Simulation summary

According to HSE06 on r2SCAN geometries, an In atom (bonded to 5 O; 2.64 Å from the defect) at interstitial H (charge -1; as a hydroxyl; nearest metals In at 2.6 Å, Ga at 2.6 Å, In at 2.6 Å, In at 2.6 Å and Ga at 2.9 Å) in amorphous In-Ga-Zn-O (In:Ga:Zn = 3:2:1) (remark: such values missed their lab check, which had only other elements; a learned potential made the glass; it may ionize in a larger cell; metals trap two of the electrons, and in HSE06 such forms are almost never as stable as charge +1) has a ¹¹⁵In C_Q of 185 MHz.